DFT results

| Crystal | Space group | System | Method | Calculated bandgap [eV] |
|---|---|---|---|---|
| rhombohedral In4Se3S | R3m | -0.5% uniaxial strain along [11-20] | HSE06+D3(BJ) | 1.28 |